Calculated properties

We ran r2SCAN-L on the CsNaCd₂Sb₂ (112̄0) surface in No. 164 (9.7 Å slab) and found that its calculated smallest direct gap is 0.818 eV.